Calculated properties

formula & symmetry & method & bulk modulus B [GPa] \\
\hline
V2RhIr5 & Amm2 & r²SCAN & 338 \\